Calculated properties

formation of Al(CH3)2 and H2 from AlH(CH3)2 and a free H atom via gas-phase abstraction / ωB97X-D3(BJ) / Al-H distance (reacting bond in the first reactant): 1.59 Å / Al-H Mayer bond order (reacting bond in the first reactant): 0.94 / Hirshfeld charge on the Al in the first reactant: 0.55 e
gaseous AlH2(NMe3)⁺, singlet, cation of: dihydrido(trimethylamine)aluminium / ωB97X-D3(BJ) / Al-H distance (center to ligand): 1.560 Å / Al-N distance: 1.946 Å / H-Al-H angle: 138 degrees / H-Al-N angle: 111 degrees
gaseous AlH(vinyl)⁻, singlet, anion of: hydrido(vinyl)aluminium / ωB97X-D3(BJ) / Al-H distance (center to ligand): 1.699 Å / Al-C distance (center to ligand): 2.047 Å / C-Al-H angle: 96 degrees
gaseous AlHMe⁻, singlet, anion of: hydrido(methyl)aluminium / ωB97X-D3(BJ) / Al-H distance (center to ligand): 1.701 Å / Al-C distance: 2.052 Å / C-Al-H angle: 96 degrees
gaseous AlH2(NHtBu) / PBE0-D3(BJ) / Al-H distance (centre to ligand): 1.584 Å / Al-N distance (centre to ligand): 1.770 Å / intrinsic atomic orbital charge on the central Al: 0.80 e / Bader charge on the central Al: 2.28 e
gaseous AlH2(OSiH3)⁻, doublet, anion of: dihydrido(siloxo)aluminium / ωB97X-D3(BJ) / Al-H distance (center to ligand): 1.631 Å / Al-O distance: 1.785 Å / H-Al-H angle: 112 degrees / smallest H-Al-O angle: 108 degrees / largest H-Al-O angle: 109 degrees
gaseous AlH2(nPr), name: dihydrido(propyl)aluminium / ωB97X-D3(BJ) / Al-H distance (center to ligand): 1.591 Å / Al-C distance (center to ligand): 1.954 Å / smallest C-Al-H angle: 119 degrees / largest C-Al-H angle: 122 degrees / H-Al-H angle: 119 degrees
gaseous AlH2(NCO) / PBE0-D3(BJ) / Al-H distance (centre to ligand): 1.574 Å / Al-N distance (centre to ligand): 1.769 Å / intrinsic atomic orbital charge on the central Al: 0.96 e / Bader charge on the central Al: 2.31 e
abstraction reaction AlH(CH3)2 + OH → Al(CH3)2 + H2O in the gas phase / ωB97X-D3(BJ) / Al-H distance (reacting bond in the first reactant): 1.59 Å / Al-H Mayer bond order (reacting bond in the first reactant): 0.94 / Hirshfeld charge on the Al in the first reactant: 0.55 e
gas-phase ligand exchange Al(CH3CH(CH3)O)(CH3)2 + AlH3 → AlH(CH3)2 + AlH2(CH3CH(CH3)O) / ωB97X-D3(BJ) / Al-H distance (new bond in the first product): 1.59 Å / Al-H Mayer bond order (new bond in the first product): 0.94 / Hirshfeld charge on the Al in the first product: 0.55 e / Al-O distance (new bond in the second product): 1.69 Å / Al-O Mayer bond order (new bond in the second product): 1.18 / Hirshfeld charge on the Al in the second product: 0.55 e
transition state of the gas-phase ligand exchange SiH3N(CH3)2 + Al(N(CH3)2)3 → SiH2(N(CH3)2)2 + AlH(N(CH3)2)2, singlet PES / ωB97X-D3(BJ) / Al-H distance (forming bond): 1.72 Å / Al-H Mayer bond order (forming bond): 0.54
the transition state of the gas-phase ligand exchange SiHCl3 + AlCl3 → SiCl4 + AlHCl2, singlet path / ωB97X-D3(BJ) / Al-H distance (forming bond): 1.69 Å / Al-H Mayer bond order (forming bond): 0.40
gaseous AlH2(iBu), name: dihydrido(isobutyl)aluminium / ωB97X-D3(BJ) / Al-H distance (center to ligand): 1.591 Å / Al-C distance (center to ligand): 1.956 Å / smallest C-Al-H angle: 118 degrees / largest C-Al-H angle: 124 degrees / H-Al-H angle: 118 degrees
gaseous AlHMeCl, name: chlorohydrido(methyl)aluminium / ωB97X-D3(BJ) / Al-H distance (center to ligand): 1.575 Å / Al-C distance: 1.938 Å / Al-Cl distance: 2.103 Å / C-Al-Cl angle: 118 degrees / C-Al-H angle: 125 degrees / Cl-Al-H angle: 117 degrees
gaseous AlH2(OMe) / PBE0-D3(BJ) / Al-H distance (centre to ligand): 1.584 Å / Al-O distance (centre to ligand): 1.687 Å / intrinsic atomic orbital charge on the central Al: 0.98 e / Bader charge on the central Al: 2.31 e
gaseous AlH3(CO), name: carbonyltrihydridoaluminium / ωB97X-D3(BJ) / Al-H distance (center to ligand): 1.589 Å / Al-C distance: 2.218 Å / C-Al-H angle: 95 degrees / H-Al-H angle: 119 degrees